Simulation summary

| Crystal | Symmetry | Method | Remark | Result |
|---|---|---|---|---|
| Sr3Fe3TaSi2O14 | P321 | DFT (r2SCAN) | - | formation energy -2.75 eV per atom |
| TaZn2N3 | Cmc21 | DFT (r2SCAN) | - | density 7.76 g/cm³; energy above competing phases -106 meV/atom; cohesive energy 4.87 eV/atom |
| Tm2SrS4 | Pnma | DFT (r2SCAN) | 4f levels left out | calculated band gap 2.21 eV |
| WTa8 | I4/mmm | DFT-PBEsol | - | shear modulus 77 GPa; Young's modulus 206 GPa |